DFT results

HSE06 predicts that P on Si's site with added H near the interface of nitrided SiO2 on 4H-SiC(11-20) (Δz = 2.2 Å into 4H-SiC from interface 1) (remark: one site in one model; its depth differs with its charge) has a total spin magnetisation in charge state +1 of 1 Bohr magnetons and a Hirshfeld spin moment of the P atom carrying the most spin, charge state +1 of 0.41 Bohr magnetons.